First-principles data

Zr2WC2 [P4/mbm] was studied in LDA+SOC, where its N(E) within ~0.2 eV of E_F equals 0.243 states/eV per atom.

ScPS4 [P-1] (-2.25% biaxial strain in the (001) plane) was studied in PET-OMAD-S+D3(BJ) (machine-learned potential), where its strain energy E_s equals 6.359 meV/atom and its mean in-plane stress σ_∥ (positive = tensile) equals -2.373 GPa.

Within r2SCAN, Ge2NiPd [#11] (under 12 GPa pressure) is found to have a unit-cell parameter a of 5.439 Å, a b of 3.429 Å, a c-axis length of 5.896 Å, a mass per unit volume of 9.374 g/cm3, an avg. NN distance r_NN of 2.351 Å and a min. Pd–1NN distance of 2.459 Å.

Within HSE06, N2Na2Ti [#164] (lattice fixed to that of Cu2TiN2) (remark: doubtful: the result may have an error that comes from the set-up or the analysis) is found to have a C44 of 60.05 GPa.